Within r²SCAN, B replacing Si in SiGe (space group #156) (on 1 of 18 sublattice sites) is found to have an a-axis lattice constant of 3.876 angstrom, a unit-cell parameter c of 6.399 angstrom, a ⟨dNN⟩ (dopant site, 4-fold coordination) of 2.123 angstrom and a relative change in mean atomic volume of -2.323 %.
Within LDA+SOC, the (001) surface of In (space group Im-3m) (9.3 Å film) (remark: doubtful: the k-mesh, or the interpolation on it, may be too coarse) is found to have a density of electronic states g(E) within roughly 0.2 eV on either side of the Fermi level of 0.475 states/eV per atom.
Within r²SCAN, P replacing O (next to 1 Si) in Mg₄SnSiO₈ (space group #216) (12.5% P substitution) is found to have a total spin moment ms of the cell of 1 Bohr magnetons and a maximum local spin moment of 0.377 Bohr magnetons.
the (110) RbKCl₂ surface (space group #123) (6.3 Å thick layer) was studied in HSEsol, where its calculated band gap equals 6.03 eV.
Within HSE06, Al6PAs2Sb3 (space group Pm) is found to have a calculated band gap of 1.32 eV.
Within spline MEAM (force field), a neutral Si vacancy (site 4 of 4) in Si (space group P-1) (32-atom cell, from the pure elements) is found to have a defect formation energy of 2.59 eV.
the (100) rutile vanadium(IV) oxide surface (space group #136) (6.9 Å thick layer) was studied in PET-OMat-S (machine-learned potential), where its E_surf equals 1.04 J/m².
The (110) surface of Na2LiGaAs2 (space group Cmce) (4.6 Å film) was studied in GGA-PBE, where its CBM depth below vacuum equals 3.02 eV.
Within GGA-PBEsol, the (100) TaWMo surface (space group #107) (4.8 Å thick layer) is found to have an average nearest-neighbour interatomic distance of 2.580 angstrom, a z_max − z_min of the slab's atomic positions of 3.084 angstrom and a shortest interatomic contact of 2.352 angstrom.
Within revPBE, the (112̄0) CdMnTe₂ surface (space group #164) (4.1 Å thick layer) is found to have a maximum local spin moment of 4.603 Bohr magnetons.
Within mBJ, C replacing N (site 2 of 3) in ScAl₅N₆ (space group #155) (8.33% C substitution) is found to have a total spin moment ms of the cell of 1 Bohr magnetons and a maximum local spin moment of 0.350 Bohr magnetons.
Within GGA-PBE, a neutral N vacancy (next to 3 Hf and 3 Ti) in HfTi2N3 (space group P-3m1) (24-atom cell, from the pure elements) is found to have a defect formation energy of 2.98 eV.
Within SevenNet-l3i5 (machine-learned potential), Sc5InN6 (space group C2/m) (remark: without LO-TO splitting) is found to have a top zone-centre optical mode of 640 cm⁻¹.
the (001) Zr₂Ti₃N₅ surface (space group #12) (19.5 Å thick layer) was studied in GGA-PBEsol, where its average nearest-neighbour interatomic distance equals 2.087 angstrom, its z_max − z_min of the slab's atomic positions equals 18.47 angstrom and its shortest interatomic contact equals 1.946 angstrom.
Within GGA-PBE, the (010) In₄AlGaAs₆ surface (space group #8) (6.3 Å thick layer) is found to have a CBM depth below vacuum of 4.25 eV.
Within MACE-MPA-0 (machine-learned potential), BiRuO₃ (space group #161) (remark: without LO-TO splitting) is found to have a top zone-centre optical mode of 466 cm⁻¹.